DFT results

When orthorhombic MgO3S2 (Pnma, no. 62) is calculated with r²SCAN, the self-trapping energy E_ST of a hole is 1.20 eV and the ε_STH − ε_VBM is 2.48 eV.
We ran r²SCAN on trigonal AgF6GeNa (P-31c, no. 163) and found that its self-trapping energy E_ST of a hole is 1.48 eV and its ε_STH − ε_VBM is 3.14 eV.